Calculated properties

| Formula | Space group | Case | experimental value | Functional | Remark | Result |
|---|---|---|---|---|---|---|
| ZrAg2K2Te4 | C2, No. 5 | neutral silver vacancy defect (site 2 of 2), periodic cell with 36 atoms | - | DFT-HSE06 | - | theoretical widest gap near the Fermi level 1.968 eV; theoretical gap between filled and empty levels 0.000 eV |
| WSnAl2O8 | Cm, No. 8 | bismuth-for-tin substitution, 1-in-4 replacement | - | DD-RSH-CAM | doubtful | theoretical widest gap near the Fermi level 2.555 eV |
| SiBiTe3 | - | ultrathin sheet | - | HISS | - | theoretical widest gap near the Fermi level 2.323 eV; theoretical gap between filled and empty levels 2.323 eV |
| MgAg2GeS4 | I-4 | - | - | DFT-HSE06 | - | theoretical widest gap near the Fermi level 2.459 eV; theoretical gap between filled and empty levels 2.459 eV |
| strontium calcium orthosilicate | P21/m, No. 11 | antimony-for-silicon substitution, 1-in-4 replacement | - | sX-LDA | doubtful | theoretical widest gap near the Fermi level 1.988 eV |
| Mg2Ca7N6 | C2/m, No. 12 | - | - | DFT-HSE06 | - | theoretical widest gap near the Fermi level 2.124 eV; theoretical gap between filled and empty levels 2.124 eV |
| wolframite-type magnesium wolframate | P2/c, No. 13 | - | band gap = 4.06 eV (wolframite, direct, optical absorption) | DFT-r2SCAN | - | theoretical widest gap near the Fermi level 3.799 eV; theoretical gap between filled and empty levels 3.799 eV |
| Sr3SeTe2 | C2/m, No. 12 | sulfur-for-selenium substitution, 1-in-5 replacement | - | DFT-HSE06 | - | theoretical widest gap near the Fermi level 2.527 eV; theoretical gap between filled and empty levels 2.527 eV |